Computed values

wurtzite aluminum nitride, O interstitial (O_i), charge -1, spin 1/2, about Cs symmetry, nucleus: Al with 4 N at 1.84 to 1.89 Å, 3.68 Å from the atom with the most spin, mean of 2 alike | r²SCAN on HSE06 geometries (remark: this charge is never the stable one) | quadrupole coupling eQVzz/h of ²⁷Al: -2.50 MHz | net spin on the atom (in its Voronoi cell): 0.006 electrons
alpha-alumina, N–N complex (N_O–N_O), charge +1, spin 1/2, about C1 symmetry, nucleus: Al with 5 O at 1.85 to 1.97 Å and 1 N at 2.04 Å, 2.04 Å from the atom with the most spin | PBEsol on HSE06 geometries | quadrupole coupling eQVzz/h of ²⁷Al: 2.84 MHz | net spin on the atom (in its Voronoi cell): 0.004 electrons